Computed values

Formula & Case & Theory & Remark & Result \\
\hline
Ti-substituted Pca2₁ ZrO$_2$, 12.5% of cation sites & (111) film at -2% biaxial strain, one quasi-random Zr28Ti4O64 cell, uniform polarization reversal through the tetragonal structure & HSE06 on r²SCAN+rVV10 geometries & not checked against measurements; the tetragonal structure is distorted & switching barrier 14.0 meV per formula unit \\
vacancy-compensated Er-doped Pca2₁ ZrO$_2$, Er on 6.25% of cation sites and vacancies on 1.56% of O sites & (111) film at 0% biaxial strain, one quasi-random Zr30Er2O63 cell, lowest unconstrained path found for polarization reversal in 32 formula units & r²SCAN+rVV10 & not checked against measurements & switching barrier 28.3 meV per formula unit \\
vacancy-compensated Sc-doped Pca2₁ Hf$_{0.75}$Zr$_{0.25}$O$_2$, Sc on 12.5% of cation sites and vacancies on 3.12% of O sites & stress-free, one quasi-random Hf21Zr7Sc4O62 cell, uniform polarization reversal with the polar and spacer layers swapping roles & r2SCAN & not checked against measurements & switching barrier 40.5 meV per formula unit; energy of the reversed state relative to the start, with the dopants left in place 26.1 meV per formula unit; spontaneous polarization (half the charge switched along c) 39.8 μC/cm² \\
wurtzite GaN co-doped with Mg (25% of cation sites) and Ge (25% of cation sites) & stress-free, one quasi-random Ga24Mg12Ge12N48 cell, lowest unconstrained path found for polarization reversal in 48 formula units & HSE06 on r²SCAN+rVV10 geometries & not checked against measurements & switching barrier 98.4 meV per formula unit \\
wurtzite AlN with Mg on 16.7% of the cation sites and Zr on 16.7% of the cation sites & (0001) film at -1% biaxial strain, one quasi-random Al32Mg8Zr8N48 cell, lowest unconstrained path found for polarization reversal in 48 formula units & r²SCAN+rVV10 & not checked against measurements & switching barrier 65.6 meV per formula unit \\
Be-doped wurtzite ZnO with Be on 25% of cation sites & (0001) film at 0% biaxial strain, one quasi-random Zn36Be12O48 cell, lowest unconstrained path found for polarization reversal in 48 formula units & HSE06 on r²SCAN+rVV10 geometries & not checked against measurements & switching barrier 38.9 meV per formula unit \\
wurtzite AlN co-doped with Sr (4.17% of cation sites) and Hf (4.17% of cation sites) & stress-free, one quasi-random Al44Sr2Hf2N48 cell, lowest unconstrained path found for polarization reversal in 48 formula units & LDA & not checked against measurements & switching barrier 78.6 meV per formula unit \\
vacancy-compensated In-doped Pca2₁ ZrO$_2$, In on 6.25% of cation sites and vacancies on 1.56% of O sites & (001) film at 0% biaxial strain, one quasi-random Zr30In2O63 cell, uniform polarization reversal with oxygen crossing the cation planes, through Pbcm & r²SCAN+rVV10 & not checked against measurements & switching barrier 147.0 meV per formula unit; energy of the reversed state relative to the start, with the dopants left in place 11.1 meV per formula unit; spontaneous polarization (half the charge switched along c) 67.2 μC/cm² \\
vacancy-compensated Sr-doped Pca2₁ Hf$_{0.5}$Zr$_{0.5}$O$_2$, Sr on 6.25% of cation sites and vacancies on 3.12% of O sites & (001) film at 0% biaxial strain, one quasi-random Hf15Zr15Sr2O62 cell, uniform polarization reversal with the polar and spacer layers swapping roles & r2SCAN & not checked against measurements & switching barrier 57.9 meV per formula unit; energy of the reversed state relative to the start, with the dopants left in place 50.1 meV per formula unit; spontaneous polarization (half the charge switched along c) 39.9 μC/cm² \\
polar o-ZrO$_2$ co-doped on the cation sublattice with Ge (3.12%) and Ti (3.12%) & stress-free, one quasi-random Zr30GeTiO64 cell, uniform polarization reversal with oxygen crossing the cation planes, through Pbcm & PBEsol & not checked against measurements & switching barrier 131.7 meV per formula unit; energy of the reversed state relative to the start, with the dopants left in place -0.3 meV per formula unit; spontaneous polarization (half the charge switched along c) 71.8 μC/cm² \\
polar orthorhombic (Pca21) HfO2 with Gd on 12.5% of the cation sites and compensating vacancies on 3.12% of the O sites & (001) film at +2% biaxial strain, one quasi-random Hf28Gd4O62 cell, uniform polarization reversal with oxygen crossing the cation planes, through Pbcm & r²SCAN+rVV10 & not checked against measurements & switching barrier 183.3 meV per formula unit; energy of the reversed state relative to the start, with the dopants left in place 27.7 meV per formula unit; spontaneous polarization (half the charge switched along c) 69.9 μC/cm² \\
vacancy-compensated Ba-doped Pca2₁ ZrO$_2$, Ba on 6.25% of cation sites and vacancies on 3.12% of O sites & (001) film at +2% biaxial strain, one quasi-random Zr30Ba2O62 cell, lowest unconstrained path found for polarization reversal in 32 formula units & PBEsol & not checked against measurements & switching barrier 37.9 meV per formula unit \\
polar orthorhombic (Pca21) ZrO2 with Si on 3.12% of the cation sites and Ce on 3.12% of the cation sites & stress-free, one quasi-random Zr30SiCeO64 cell, lowest unconstrained path found for polarization reversal in 32 formula units & r2SCAN & not checked against measurements; the path passes a structure below both polar states; its saddle is one of uniform reversal & switching barrier 1.3 meV per formula unit \\
polar o-ZrO$_2$ co-doped on the cation sublattice with Zn (6.25%) and W (6.25%) & stress-free, one quasi-random Zr28Zn2W2O64 cell, lowest unconstrained path found for polarization reversal in 32 formula units & PBEsol & not checked against measurements & switching barrier 15.0 meV per formula unit \\
polar orthorhombic (Pca21) Hf0.5Zr0.5O2 with Ag on 6.25% of the cation sites and compensating vacancies on 4.69% of the O sites & stress-free, one quasi-random Hf15Zr15Ag2O61 cell, uniform polarization reversal with oxygen crossing the cation planes, through Pbcm & PBEsol & not checked against measurements & switching barrier 166.9 meV per formula unit; energy of the reversed state relative to the start, with the dopants left in place 18.3 meV per formula unit; spontaneous polarization (half the charge switched along c) 65.3 μC/cm² \\
polar orthorhombic (Pca21) HfO2 with Ti on 12.5% of the cation sites & (111) film at 0% biaxial strain, one quasi-random Hf28Ti4O64 cell, lowest unconstrained path found for polarization reversal in 32 formula units & r2SCAN & not checked against measurements; the saddle is unconfirmed & switching barrier 26.0 meV per formula unit \\
wurtzite GaN co-doped with Zn (16.7% of cation sites) and Ge (16.7% of cation sites) & stress-free, one quasi-random Ga32Zn8Ge8N48 cell, uniform polarization reversal through the layered hexagonal structure & r²SCAN+rVV10 & not checked against measurements & switching barrier 460.3 meV per formula unit; energy of the reversed state relative to the start, with the dopants left in place 0.4 meV per formula unit; spontaneous polarization (half the charge switched along c) 134.5 μC/cm² \\
vacancy-compensated Lu-doped Pca2₁ HfO$_2$, Lu on 6.25% of cation sites and vacancies on 1.56% of O sites & (001) film at 0% biaxial strain, one quasi-random Hf30Lu2O63 cell, lowest unconstrained path found for polarization reversal in 32 formula units & LDA & not checked against measurements; the path passes a structure below both polar states & switching barrier 33.5 meV per formula unit \\
polar orthorhombic (Pca21) Hf0.5Zr0.5O2 with Al on 6.25% of the cation sites and W on 3.12% of the cation sites & stress-free, one quasi-random Zr15Hf14Al2WO64 cell, lowest unconstrained path found for polarization reversal in 32 formula units & r²SCAN+rVV10 & not checked against measurements; may be too low; the saddle is unconfirmed & switching barrier 15.8 meV per formula unit \\
vacancy-compensated Be-doped Pca2₁ Hf$_{0.5}$Zr$_{0.5}$O$_2$, Be on 3.12% of cation sites and vacancies on 1.56% of O sites & (111) film at +2% biaxial strain, one quasi-random Zr16Hf15BeO63 cell, uniform polarization reversal with the polar and spacer layers swapping roles & r²SCAN+rVV10 & not checked against measurements; another path to the same state is lower & switching barrier 67.7 meV per formula unit \\
polar orthorhombic (Pca21) Hf0.5Zr0.5O2 & (011) film at 0% biaxial strain, one quasi-random Hf16Zr16O64 cell, uniform polarization reversal through the tetragonal structure & r²SCAN+rVV10 & not checked against measurements & switching barrier 63.7 meV per formula unit; spontaneous polarization (half the charge switched along c) 53.8 μC/cm²; spontaneous polarization (normal to the film) 37.9 μC/cm² \\
non-centrosymmetric orthorhombic Pca21 HfO$_2$ with S on 6.25% of the anion positions & stress-free, Hf32O60S4 cell, uniform polarization reversal with the polar and spacer layers swapping roles & r²SCAN+rVV10 & not checked against measurements & switching barrier 105.9 meV per formula unit; energy of the reversed state relative to the start, with the dopants left in place 77.9 meV per formula unit; spontaneous polarization (half the charge switched along c) 53.2 μC/cm² \\
polar o-ZrO$_2$ co-doped on the cation sublattice with La (6.25%) and W (3.12%) & stress-free, one quasi-random Zr29La2WO64 cell, uniform polarization reversal through the tetragonal structure & r²SCAN+rVV10 & not checked against measurements & switching barrier 23.0 meV per formula unit; energy of the reversed state relative to the start, with the dopants left in place -9.9 meV per formula unit; spontaneous polarization (half the charge switched along c) 50.7 μC/cm² \\
wurtzite AlN co-doped with Hf on 2.08% of cation sites and C on 2.08% of anion sites & stress-free, one quasi-random Al47HfCN47 cell, uniform polarization reversal through the layered hexagonal structure & PBEsol & not checked against measurements & switching barrier 183.7 meV per formula unit; energy of the reversed state relative to the start, with the dopants left in place 3.4 meV per formula unit; spontaneous polarization (half the charge switched along c) 131.1 μC/cm² \\